compound, space group, functional, density of states within about 0.2 eV of the Fermi level [states/eV per atom]
Ni4InBi, P-6m2, PBEsol, 0.716